First-principles data

Q: What does r²SCAN give for LiTaO₃ (No. 161) (LiNbO₃-type crystal, 1D strain normal to (0001), transverse cell dimensions held constant)?
A: The lowest vibrational frequency of a small supercell strained 6% in tension (rigid translations removed, imaginary shown as negative) is 3.32 THz and the lowest vibrational frequency of a small supercell strained 9% in tension (rigid translations removed, imaginary shown as negative) is 2.94 THz.

Task: estimate the r²SCAN result for Ru (No. 194) ((0001)[1-100] shear loading, all other σij = 0).
Answer: lowest phonon frequency on a small supercell's q-grid at shear strain γ = 12.2% (zone-center acoustic modes omitted, negative for an unstable mode) 2.75 THz

Q: What does r²SCAN give for Al₂O₃ (No. 167) (corundum-type, isotropic in-plane tensile strain in (11-20), zero stress normal to the plane)?
A: The minimum phonon frequency over q-points commensurate with a small supercell at a biaxial strain of 6% (excluding acoustic modes at Γ, imaginary given as negative) is 5.33 THz and the minimum phonon frequency over q-points commensurate with a small supercell at a biaxial strain of 8% (excluding acoustic modes at Γ, imaginary given as negative) is 4.24 THz.

Task: estimate the r²SCAN result for Mo (No. 229) ((110) biaxial tension, equal in-plane strains, zero out-of-plane normal stress).
Answer: minimum phonon frequency over q-points commensurate with a small supercell at a biaxial strain of 8% (excluding acoustic modes at Γ, imaginary given as negative) 2.47 THz

Task: estimate the r²SCAN result for Cu (No. 225) ((001)[110] shear loading, all other σij = 0) (remark: past the first instability in r2SCAN).
Answer: lowest phonon frequency on a small supercell's q-grid at shear strain γ = 17.5% (zone-center acoustic modes omitted, negative for an unstable mode) 0.17 THz

Q: What does r²SCAN give for Ta (No. 229) (relaxed [100] tensile loading at a fixed hydrostatic pressure of −2 GPa, stress and strain measured from equilibrium at that pressure)?
A: The lowest vibrational frequency of a small supercell strained 15% in tension (rigid translations removed, imaginary shown as negative) is 1.32 THz.

Task: estimate the r²SCAN result for WSi2 (I4/mmm) (C11b structure, under a constant hydrostatic tension of 2 GPa, in tension along [001], other stresses relaxed, stress and strain counted from the hydrostatic state).
Answer: lowest vibrational frequency of a small supercell strained 7.5% in tension (rigid translations removed, imaginary shown as negative) 2.15 THz

Q: What does r²SCAN give for RuAl (No. 221) (relaxed [100] tensile loading at a fixed hydrostatic pressure of −2 GPa, stress and strain measured from equilibrium at that pressure)?
A: The lowest vibrational frequency of a small supercell strained 15% in tension (rigid translations removed, imaginary shown as negative) is 1.81 THz.

Task: estimate the r²SCAN result for SiC (No. 186) (4H, tensile loading ∥ [0001], uniaxial stress state).
Answer: lowest vibrational frequency of a small supercell strained 12.5% in tension (rigid translations removed, imaginary shown as negative) 5.54 THz

Q: What does r²SCAN give for Al (No. 225) ([100] tensile test at a constant confining pressure of 8 GPa, other stresses relaxed, stress and strain measured from the hydrostatically compressed state) (remark: past the first instability in r2SCAN)?
A: The lowest vibrational frequency of a small supercell strained 17.5% in tension (rigid translations removed, imaginary shown as negative) is -0.70 THz, the lowest vibrational frequency of a small supercell strained 20% in tension (rigid translations removed, imaginary shown as negative) is -1.94 THz and the lowest vibrational frequency of a small supercell strained 30% in tension (rigid translations removed, imaginary shown as negative) is -3.73 THz.

Q: What does r²SCAN give for AlAs (No. 216) (tensile loading in the [110] direction, uniaxial stress state)?
A: The lowest vibrational frequency of a small supercell strained 22.5% in tension (rigid translations removed, imaginary shown as negative) is 1.93 THz.

Q: What does r²SCAN give for CdTe (No. 216) (tensile loading in the [110] direction, uniaxial stress state)?
A: The lowest vibrational frequency of a small supercell strained 20% in tension (rigid translations removed, imaginary shown as negative) is 0.74 THz.

Q: What does r²SCAN give for TiSi2 (Fddd) (C54 structure, axes b < a < c, in tension along [100], other stresses relaxed)?
A: The lowest vibrational frequency of a small supercell strained 10% in tension (rigid translations removed, imaginary shown as negative) is 2.98 THz.

Q: What does r²SCAN give for ZrB2 (P6/mmm) (AlB2-type structure, in shear on (0001) along [1-100], other stresses relaxed)?
A: The lowest phonon frequency on a small supercell's q-grid at shear strain γ = 14% (zone-center acoustic modes omitted, negative for an unstable mode) is 4.04 THz and the lowest phonon frequency on a small supercell's q-grid at shear strain γ = 21% (zone-center acoustic modes omitted, negative for an unstable mode) is 2.28 THz.

Q: What does r²SCAN give for TiN (Fm-3m) (in tension along [210], other stresses relaxed) (remark: past the first instability in r2SCAN)?
A: The lowest vibrational frequency of a small supercell strained 12.5% in tension (rigid translations removed, imaginary shown as negative) is -1.91 THz.

Q: What does r²SCAN give for LiNbO₃ (No. 161) (LiNbO₃-type, (01-12)[0-111] shear, other stress components relaxed)?
A: The lowest phonon frequency on a small supercell's q-grid at shear strain γ = 15.8% (zone-center acoustic modes omitted, negative for an unstable mode) is 3.47 THz.

Q: What does r²SCAN give for SiO2 (P3121) (α-quartz structure, in compression along [2-1-10], other stresses relaxed)?
A: The lowest vibrational frequency of a small supercell strained 16% in compression (rigid translations removed, imaginary shown as negative) is 2.60 THz.

Task: estimate the GGA-PBEsol result for Co (No. 194) (compressed along the [0001] axis, cell otherwise free to relax).
Answer: lowest vibrational frequency of a small supercell strained 14% in compression (rigid translations removed, imaginary shown as negative) 2.37 THz

Task: estimate the r²SCAN result for GaN (No. 186) (wurtzite, uniaxial strain perpendicular to the (0001) plane, in-plane lattice parameters fixed).
Answer: lowest vibrational frequency of a small supercell strained 12% in tension (rigid translations removed, imaginary shown as negative) 3.00 THz

Task: estimate the r²SCAN result for CoSi₂ (No. 225) (CaF2-type, under uniaxial tensile stress along [100]) (remark: run without spin, though a magnetic state lies lower at the highest stress).
Answer: lowest vibrational frequency of a small supercell strained 12.5% in tension (rigid translations removed, imaginary shown as negative) 1.26 THz

Task: estimate the r²SCAN result for Rh (Fm-3m) (in tension along [100], other stresses relaxed) (remark: run without spin, though a magnetic state lies lower at the highest stress).
Answer: lowest vibrational frequency of a small supercell strained 10% in tension (rigid translations removed, imaginary shown as negative) 1.36 THz

Q: What does r²SCAN give for NiAl (No. 221) (relaxed [111] tensile loading at a fixed hydrostatic pressure of −2 GPa, stress and strain measured from equilibrium at that pressure) (remark: past the first instability in r2SCAN)?
A: The lowest vibrational frequency of a small supercell strained 12.5% in tension (rigid translations removed, imaginary shown as negative) is -0.63 THz, the lowest vibrational frequency of a small supercell strained 15% in tension (rigid translations removed, imaginary shown as negative) is -1.37 THz and the lowest vibrational frequency of a small supercell strained 17.5% in tension (rigid translations removed, imaginary shown as negative) is -1.82 THz.

Q: What does r²SCAN give for W (No. 229) (tensile loading in the [100] direction, uniaxial stress state)?
A: The lowest vibrational frequency of a small supercell strained 12.5% in tension (rigid translations removed, imaginary shown as negative) is 2.27 THz.

Task: estimate the r²SCAN result for InP (No. 216) ((001)[110] shear loading, all other σij = 0).
Answer: lowest phonon frequency on a small supercell's q-grid at shear strain γ = 28% (zone-center acoustic modes omitted, negative for an unstable mode) 1.07 THz

Q: What does r²SCAN give for Al₃Sc (No. 221) (L12 structure, in shear on (111) along [1-10], other stresses relaxed)?
A: The lowest phonon frequency on a small supercell's q-grid at shear strain γ = 17.5% (zone-center acoustic modes omitted, negative for an unstable mode) is 3.83 THz.

Q: What does r²SCAN give for C (No. 227) ((110)[001] shear loading, all other σij = 0)?
A: The lowest phonon frequency on a small supercell's q-grid at shear strain γ = 17.5% (zone-center acoustic modes omitted, negative for an unstable mode) is 15.06 THz.

Task: estimate the r²SCAN result for Nb (No. 229) ((001)[100] shear loading, all other σij = 0) (remark: the structure may change to another form before the highest stress).
Answer: lowest phonon frequency on a small supercell's q-grid at shear strain γ = 29.8% (zone-center acoustic modes omitted, negative for an unstable mode) 2.23 THz

Q: What does r²SCAN give for Ir (No. 225) (compressed along the [100] axis, cell otherwise free to relax) (remark: past the first instability in r2SCAN)?
A: The lowest vibrational frequency of a small supercell strained 10% in compression (rigid translations removed, imaginary shown as negative) is -1.35 THz and the lowest vibrational frequency of a small supercell strained 12% in compression (rigid translations removed, imaginary shown as negative) is -2.73 THz.

Task: estimate the r²SCAN result for AlN (No. 186) (hexagonal wurtzite, hydrostatic pressure held at 8 GPa, stretched along [0001], other stresses kept at their hydrostatic values, stress and strain zeroed after pressurization).
Answer: lowest vibrational frequency of a small supercell strained 17.5% in tension (rigid translations removed, imaginary shown as negative) 4.59 THz

Q: What does r²SCAN give for Si₃N₄ (No. 176) (beta-Si₃N₄ lattice, one-dimensional strain perpendicular to the (0001) planes, laterally clamped)?
A: The lowest vibrational frequency of a small supercell strained 21% in tension (rigid translations removed, imaginary shown as negative) is 4.62 THz.

Task: estimate the r²SCAN result for HfO2 (P21/c) (baddeleyite structure, axes a < b < c, β = 100°, in compression along [001], other stresses relaxed) (remark: the structure may change to another form before the highest stress; past the first instability in r2SCAN).
Answer: lowest vibrational frequency of a small supercell strained 30% in compression (rigid translations removed, imaginary shown as negative) -4.01 THz